[transition-state theory on r2SCAN+rVV10] (2×1) Si(100) with F on every dimer atom, one each, etch step (*Ge)2SiF2 + HF(g) → (*Ge)SiF3 + *GeH (HF breaking the Si-Ge back bond; once the site has reacted with 1 F2; Ge in place of two of the site's Si neighbours), 1.18 nm^2 surface supercell (remark: this method missed its lab check on barriers): log10 of the rate of crossing the barrier in s⁻¹ (from the gas at 1 Torr, per free site, 25 °C) = -12.0, log10 of the rate of crossing the barrier in s⁻¹ (from the gas at 1 Torr, per free site, 250 °C) = -5.7, log10 of the rate of crossing the barrier in s⁻¹ (from the gas at 1 Torr, per free site, 600 °C) = -2.3, log10 of the rate constant of crossing the barrier in s⁻¹ (from the adsorbed state, 25 °C) = -7.9, log10 of the rate constant of crossing the barrier in s⁻¹ (from the adsorbed state, 250 °C) = 0.7, log10 of the rate constant of crossing the barrier in s⁻¹ (from the adsorbed state, 600 °C) = 5.2
[transition-state theory on rev-vdW-DF2//r2SCAN+rVV10] α-cristobalite SiO2(101) with an F coverage of 4.9 nm⁻², ligand transfer F* + HI → I* + HF, which hands I to a top Si atom (originally bonded to 3 O and 1 F), 1.63 nm^2 surface supercell (remark: r2SCAN+rVV10 missed its lab check on barriers): log10 of the rate of crossing the barrier in s⁻¹ (from the gas at 1 Torr, per free site, 150 °C) = -17.3, log10 of the rate of crossing the barrier in s⁻¹ (from the gas at 1 Torr, per free site, 250 °C) = -13.5, log10 of the rate of crossing the barrier in s⁻¹ (from the gas at 1 Torr, per free site, 350 °C) = -10.9, log10 of the rate constant of crossing the barrier in s⁻¹ (from the adsorbed state, 150 °C) = -9.9, log10 of the rate constant of crossing the barrier in s⁻¹ (from the adsorbed state, 250 °C) = -5.8, log10 of the rate constant of crossing the barrier in s⁻¹ (from the adsorbed state, 350 °C) = -3.0